{"compound": "Bi1 Ga1 In2 S6", "space_group": "Cm", "method": "r2SCAN+D3(BJ)", "remark": "doubtful: the cell and its end members may not have kept one structure", "energy of mixing from BiInS3 and GaInS3 in the Cmc21 structure [meV/atom]": 84.44}